Simulation summary

With r²SCAN, we obtain for yttrium aluminum garnet (Y3Al5O12) (evaluated at temperature T = 600 K) a frequency below which heat is carried (50%) of 66 cm-1 and a frequency below which heat is carried (90%) of 195 cm-1.